Calculated properties

r2SCAN gives orthorhombic RuCo4Al2Si3 (space group Amm2) (remark: doubtful: it includes the strain energy of another functional's geometry) a mixing energy relative to RuCo4Al5 and RuCo4Si5 in the Cmmm structure of -84.41 meV/atom.